Calculated properties

| crystal | case | functional | remark | result |
|---|---|---|---|---|
| OH-terminated amorphous SiO₂ (4.1 OH nm⁻²) | reaction O-H* + MoCp2H2 → O-MoH2(C5H5)* + CpH (MoCp2H2 = bis(cyclopentadienyl)dihydridomolybdenum), in-plane cell area 1.45 nm², pressure of the gas 10 Pa | transition-state theory on optB88-vdW//r2SCAN+rVV10 | r2SCAN+rVV10 missed its lab check on sticking probabilities; one patch of a glass that a learned potential made; the adsorbed and transition states count from slightly different forms of the surface; the product can fall back, so it assumes a further step that takes 1 s; the reference surface relaxed to a lower form; the slab has a lower form; with estimated vibrations | log10 of the site-normalised net rate (s⁻¹) at 150 °C, parallel reactions not considered -5.7; log10 of the site-normalised net rate (s⁻¹) at 250 °C, parallel reactions not considered -5.0; log10 of the site-normalised net rate (s⁻¹) at 350 °C, parallel reactions not considered -3.8; log10 of the site-normalised net rate (s⁻¹) at 450 °C, parallel reactions not considered -2.9 |
| clean W(110) | reaction Mo(cht)(CO)3 → Mo(cht)(CO)3* (between the inhibitors; Mo(cht)(CO)3 = tricarbonyl(cycloheptatriene)molybdenum) at a full inhibitor layer of 3-hexyne (bound by hexyne → C6H9* + ½ H2; 3.4 per nm²), less one molecule per cell,, in-plane cell area 1.48 nm², pressure of the gas 10 Pa | transition-state theory on r2SCAN+rVV10 | not checked against measurements; from a constrained structure, not a true saddle; the top may be a constrained point on the way into the layer; with estimated vibrations | log10 of the site-normalised net rate (s⁻¹) at 150 °C, parallel reactions not considered 1.9; log10 of the site-normalised net rate (s⁻¹) at 250 °C, parallel reactions not considered 0.6; log10 of the site-normalised net rate (s⁻¹) at 350 °C, parallel reactions not considered -0.2 |
| clean (100) surface of TiN | reaction Ru(tmm)(CO)3 → Ru(tmm)(CO)2* + CO* (Ru(tmm)(CO)3 = tricarbonyl(trimethylenemethane)ruthenium) at a full inhibitor layer of ethanethiol (bound by EtSH → C2H5S* + ½ H2; 5.0 per nm²), in-plane cell area 1.78 nm², pressure of the gas 10 Pa | transition-state theory on r2SCAN+rVV10 | not checked against measurements; a higher saddle may lie on the way; from a constrained structure, not a true saddle; its electronic state is in doubt; the product can fall back, so it assumes a further step that takes 1 s; with estimated vibrations | log10 of the site-normalised net rate (s⁻¹) at 150 °C, parallel reactions not considered -25.6; log10 of the site-normalised net rate (s⁻¹) at 250 °C, parallel reactions not considered -23.3; log10 of the site-normalised net rate (s⁻¹) at 350 °C, parallel reactions not considered -21.7 |
| clean Cu(111) | reaction [C5H7O2]* + AlMe2(OiPr) → Me* + [C5H7O2]AlMe(OiPr)* (AlMe2(OiPr) = isopropoxodimethylaluminium) at a full inhibitor layer of acetylacetone (enol) (bound by Hacac → C5H7O2* + ½ H2; 2.7 per nm²), in-plane cell area 1.48 nm², pressure of the gas 10 Pa | transition-state theory on optB88-vdW//r2SCAN+rVV10 | not checked against measurements; a product has no bond to the surface, and might desorb; from a constrained structure, not a true saddle; with estimated vibrations | log10 of the site-normalised net rate (s⁻¹) at 150 °C, parallel reactions not considered 4.4; log10 of the site-normalised net rate (s⁻¹) at 250 °C, parallel reactions not considered 4.3; log10 of the site-normalised net rate (s⁻¹) at 350 °C, parallel reactions not considered 4.1 |